First-principles data

crystal & space group & theory & remark & energy of mixing from TiSiN2O and TiSiN2S in the Cm structure [meV/atom] \\
\hline
Ti2Si2N4SO & No. 8 & DFT-LDA & doubtful: it includes the strain energy of another functional's geometry & -6.293 \\